La2PdIn2 [C2/m], (001) slab, 11.3 Å film by r2SCAN+SOC (remark: doubtful: it includes the strain energy of another functional's geometry) → γ_surf 0.8 J/m^2
ScPdGa [P-6m2], (11-20) slab, 13.1 Å film by HSEsol (remark: doubtful: it includes the strain energy of another functional's geometry) → γ_surf 1.8 J/m^2
Mg2Sc2Ag3 [R-3m], (0001) slab, 7.1 Å film by vdW-DF (remark: doubtful: it includes the strain energy of another functional's geometry) → γ_surf 0.7 J/m^2
chromia [Immm], (010) slab, 3.9 Å film by PBEsol+U (remark: not the ground state; doubtful: it includes the strain energy of another functional's geometry) → γ_surf 1.2 J/m^2
BaPdSbO6 [P312], (11-20) slab, 10.5 Å film by MACE-MPA-0 (machine-learned potential) → γ_surf 0.8 J/m^2
Hf2ZrC2N [P3m1], (11-20) slab, 6.5 Å film by LDA (remark: doubtful: it includes the strain energy of another functional's geometry) → γ_surf 3.8 J/m^2
alpha-TiPt, (110) slab, 7.1 Å film by PET-MAD-S 1.6 (machine-learned potential) → γ_surf 1.8 J/m^2
Pb3Sn2S3Se2 [I4mm], (110) slab, 5.9 Å film by GAM (remark: doubtful: it includes the strain energy of another functional's geometry) → γ_surf 0.0 J/m^2